First-principles data

[LDA] Pt2Co2SiGe (space group P4mm), Ni substituting for Co, 25% Ni: density of states within about 0.4 eV of the Fermi level = 0.709 states/eV per atom
[optPBE-vdW] Cr1 Hf1 Ir1 Ti1 (space group I4/mmm): formation energy = -0.50 eV per atom